compound & system & theory & remark & result \\
\hline
(110)-oriented silicon in which every top surface atom carries one H atom & etch step (*Si)(*SiH)SiCl2 + HCl(g) → (*Si)SiCl3 + *SiH2 (HCl breaking the Si-Si chain bond; once the site has reacted with 1 HCl), simulation box with 1.25 nm² in-plane area & transition-state theory on HSE06-D3(BJ)//r²SCAN+rVV10 with a CCSD(T) cluster correction & r2SCAN+rVV10 missed its lab check on barriers & log10 k (k in s⁻¹, reaction from the adsorbed state, 25 °C) -21.0; log10 k (k in s⁻¹, reaction from the adsorbed state, 250 °C) -7.0 \\
hydroxylated (110) face of rutile SnO$_{2}$ with 4.7 terminal OH and 4.7 bridging OH per nm² & reaction O-H* + SnH4 → O-SnH3* + H2 (first ligand exchange), slab model with a 1.29 nm² lateral cell & transition-state theory on rev-vdW-DF2//r²SCAN+rVV10 & r2SCAN+rVV10 missed its lab check on barriers; sensitive to the slab's thickness & log10 of the surface reaction rate constant in s⁻¹, starting from the adsorbed state, at 300 °C 3.7; log10 of the surface reaction rate constant in s⁻¹, starting from the adsorbed state, at 400 °C 4.9 \\
α-cristobalite SiO$_{2}$(101) with a single-silanol surface concentration of 4.9 × 10¹⁴ cm⁻² & reaction O-AlMe2* + AcOH → O-AlMe(OAc)* + CH4 (co-reactant's ligand exchange; following O-H* + AlMe3 → O-AlMe2* + CH4; the grafted Al is bonded to one O and one OH of the surface), simulation box cross-sectional area: 1.63 nm2 & transition-state theory on HSE06-D3(BJ)//r²SCAN+rVV10 & r2SCAN+rVV10 missed its lab check on barriers & base-10 logarithm of the forward reaction rate constant (s⁻¹) from the adsorbed complex at 100 °C 9.5; base-10 logarithm of the forward reaction rate constant (s⁻¹) from the adsorbed complex at 200 °C 10.3; base-10 logarithm of the forward reaction rate constant (s⁻¹) from the adsorbed complex at 300 °C 10.9; base-10 logarithm of the forward reaction rate constant (s⁻¹) from the adsorbed complex at 400 °C 11.3 \\
bare Ge(100) with asymmetric dimers in a p(2×2) arrangement & reaction SiH3* → SiH2* + H* (further dissociation; following SiH3(NiPr2) → SiH3* + NiPr2*; the grafted Si is bonded to one Ge of the surface), slab model with a 1.28 nm² lateral cell & transition-state theory on r²SCAN+rVV10 & not checked against measurements; a lower path may exist; a spin crossing wasn't calculated; a structure isn't fully relaxed & common logarithm of the reaction rate constant over the barrier (s⁻¹) at T = 100 °C -3.9; common logarithm of the reaction rate constant over the barrier (s⁻¹) at T = 200 °C -0.3; common logarithm of the reaction rate constant over the barrier (s⁻¹) at T = 300 °C 2.1; common logarithm of the reaction rate constant over the barrier (s⁻¹) at T = 400 °C 3.7 \\
otherwise clean GaN(10$\bar{1}$0) surface & reaction B(C2H5)3(g) + NH2* → NH(B(C2H5)2)* + C2H6(g) (exchange with a surface group; the two bonds swap partners) at a surface Ga atom, H adsorbed on a neighbouring N atom, 1.32 nm² slab cell & transition-state theory on rev-vdW-DF2//r²SCAN+rVV10 & not checked against measurements & log10 k$_{int}$ (k$_{int}$ in s⁻¹, from an intermediate) at 700 °C 7.7; log10 k$_{int}$ (k$_{int}$ in s⁻¹, from an intermediate) at 900 °C 8.6; log10 k$_{int}$ (k$_{int}$ in s⁻¹, from an intermediate) at 1100 °C 9.3 \\
amorphous Si3N4 with 4.3 F and 4.3 NH per nm² & etch step (*N)SiF3 + Cl(g) → *N• + SiClF3(g) (Cl• breaking the last Si-N back bond, from the Si side; once the site has reacted with 2 HF), at a site where one Si atom starts bonded to F at 1.57, F at 1.58, F at 1.58, N at 1.67 Å, 1.16 nm² cell & transition-state theory on RPBE//r²SCAN+rVV10 & r2SCAN+rVV10 missed its lab check on barriers; a higher saddle may lie on the way; its edge-sharing tetrahedra may be unusually reactive; one patch of a glass that a learned potential made; one site of one small amorphous model; semilocal DFT tends to lower or remove radicals' barriers; the surface is metastable, as it has a lower form & log10 of the surface reaction rate constant in s⁻¹ at 25 °C, from the adsorbed state 1.3; log10 of the surface reaction rate constant in s⁻¹ at 250 °C, from the adsorbed state 6.2; log10 of the surface reaction rate constant in s⁻¹ at 600 °C, from the adsorbed state 8.8 \\
otherwise H-covered Si(001)-2×1, with its top layer of Ge & reaction Ga(C2H5)2* → GaH(C2H5)* + C2H4(g) (β-hydride elimination; the group's β H atom goes to the Ga atom that bore the alkyl) at the two atoms of one dimer (Ge-Ga(C2H5)2 and Ge-H), simulation box cross-sectional area: 2.36 nm2 & transition-state theory on r²SCAN+rVV10 & not checked against measurements; the products lie above the transition state & decadic logarithm of the unimolecular rate constant in s⁻¹ for barrier crossing at 400 °C 3.2; decadic logarithm of the unimolecular rate constant in s⁻¹ for barrier crossing at 600 °C 5.3; decadic logarithm of the unimolecular rate constant in s⁻¹ for barrier crossing at 800 °C 6.6; decadic logarithm of the unimolecular rate constant in s⁻¹ for barrier crossing at 1000 °C 7.5 \\
otherwise H-passivated C(110) diamond surface & reaction Cl* + H* → HCl(g) (recombinative desorption) at two bonded surface atoms (C-Cl and C-H), slab model with a 1.07 nm² lateral cell & transition-state theory on RPBE//r²SCAN+rVV10 & r2SCAN+rVV10 missed its lab check on barriers; a higher saddle may lie on the way; the saddle may be that of another motion & common logarithm of the reaction rate constant over the barrier (s⁻¹) at T = 700 °C 8.1; common logarithm of the reaction rate constant over the barrier (s⁻¹) at T = 900 °C 9.6; common logarithm of the reaction rate constant over the barrier (s⁻¹) at T = 1100 °C 10.7 \\
clean (110) surface of InAs & reaction Ga(C2H5)3(g) → Ga(C2H5)2* + C2H5* (dissociative adsorption; Ga(C2H5)2 goes to the As atom and C2H5 to the In atom) at two bonded surface atoms (bare In and bare As), slab model with a 1.57 nm² lateral cell & transition-state theory on HSE06-D3(BJ)//r²SCAN+rVV10 & r2SCAN+rVV10 missed its lab check on barriers; a higher saddle may lie on the way; a lower path may exist & log10 of the surface reaction rate constant in s⁻¹, starting from the adsorbed state, at 400 °C 8.0; log10 of the surface reaction rate constant in s⁻¹, starting from the adsorbed state, at 550 °C 8.7; log10 of the surface reaction rate constant in s⁻¹, starting from the adsorbed state, at 700 °C 9.2 \\
β-Ga$_{2}$O$_{3}$(010) slab hydroxylated with 5.8 terminal and 5.8 bridging OH per nm² & reaction O-H* + SiH3(NiPr2) → O-SiH3* + HNiPr2 (first ligand exchange), simulation box cross-sectional area: 1.37 nm2 & transition-state theory on HSE06-D3(BJ)//r²SCAN+rVV10 & r2SCAN+rVV10 missed its lab check on barriers; other bonds change too & base-10 logarithm of the forward reaction rate constant (s⁻¹) from the adsorbed complex at 100 °C 5.0; base-10 logarithm of the forward reaction rate constant (s⁻¹) from the adsorbed complex at 200 °C 6.3; base-10 logarithm of the forward reaction rate constant (s⁻¹) from the adsorbed complex at 300 °C 7.2; base-10 logarithm of the forward reaction rate constant (s⁻¹) from the adsorbed complex at 400 °C 7.8 \\
hydroxylated monoclinic ZrO2(-111), with 2.3 terminal OH, 2.3 bridging OH and 2.3 H2O per nm² & etch step HF(g) → F (on 1 Zr) + H (on 1 O) (HF splitting its H-F bond, starting over Zr and O), 1.33 nm² cell & transition-state theory on HSE06-D3(BJ)//r²SCAN+rVV10 & not checked against measurements & log10 k (k in s⁻¹, reaction from the adsorbed state, 25 °C) 11.7; log10 k (k in s⁻¹, reaction from the adsorbed state, 250 °C) 12.1; log10 k (k in s⁻¹, reaction from the adsorbed state, 600 °C) 12.3 \\
hydroxylated (0001) surface of wurtzite-type ZnO, bearing 5.6 bridging OH groups per square nanometre & reaction O-ZnMe* + H2O → O-Zn(OH)* + CH4 (co-reactant's ligand exchange; following O-H* + ZnMe2 → O-ZnMe* + CH4; the grafted Zn is bonded to one O and one OH of the surface), slab model with a 1.08 nm² lateral cell & transition-state theory on HSE06-D3(BJ)//r²SCAN+rVV10 & r2SCAN+rVV10 missed its lab check on barriers; a lower path may exist; the barrier may be largely the molecule's release from another site; the polar slab has an unscreened field & log10 of the surface reaction rate constant in s⁻¹, starting from the adsorbed state, at 400 °C 3.3 \\